{"compound": "CuAgSb", "space_group": "P4/nmm, No. 129", "method": "PET-OMat-S (machine-learned potential)", "lowest Γ-point phonon frequency excluding acoustic modes (imaginary reported as negative) [cm-1]": 58.74}
{"compound": "YNbGe", "space_group": "P4/nmm, No. 129", "method": "HISS", "lowest Γ-point phonon frequency excluding acoustic modes (imaginary reported as negative) [cm-1]": 116.0}
{"compound": "NbWSSe₃", "space_group": "P3m1, No. 156", "system": "+1.6% biaxial strain in the (0001) plane", "method": "rVV10", "lowest Γ-point phonon frequency excluding acoustic modes (imaginary reported as negative) [cm-1]": 20.18}
{"compound": "AgIr₇", "space_group": "P4/mmm, No. 123", "system": "-1% biaxial strain in the (110) plane", "method": "PET-OMat-S (machine-learned potential)", "lowest Γ-point phonon frequency excluding acoustic modes (imaginary reported as negative) [cm-1]": 50.05}
{"compound": "ScSn", "space_group": "Cmcm", "method": "r²SCAN", "lowest Γ-point phonon frequency excluding acoustic modes (imaginary reported as negative) [cm-1]": 71.97}
{"compound": "Y₂InS", "space_group": "R3̄m, No. 166", "method": "GGA-PBEsol", "lowest Γ-point phonon frequency excluding acoustic modes (imaginary reported as negative) [cm-1]": 95.10}
{"compound": "Rb₂PtS₂", "space_group": "Immm, No. 71", "method": "r²SCAN", "lowest Γ-point phonon frequency excluding acoustic modes (imaginary reported as negative) [cm-1]": 60.04, "relative permittivity εr (electronic contribution, averaged over directions)": 4.922, "zero-frequency electronic refractive index (directional average)": 2.219}
{"compound": "MgAg₂SnS₄", "space_group": "P4̄2m, No. 111", "method": "GGA-PBEsol", "lowest Γ-point phonon frequency excluding acoustic modes (imaginary reported as negative) [cm-1]": 20.13}